Crystal & Symmetry & Functional & Theoretical band gap [eV] \\
\hline
Mg9S8Cl14 & P-1, No. 2 & r²SCAN & 2.5 \\
Sn(CN2)2 & Pbcn, No. 60 & HSE & 3.8 \\